Simulation summary

According to r²SCAN, Cs2HfCl6 in Fm-3m has an enthalpy of formation of -2.35 eV atom⁻¹.
At the SCAN level, cubic VIr in Pm-3m shows an enthalpy of formation of -0.42 eV atom⁻¹.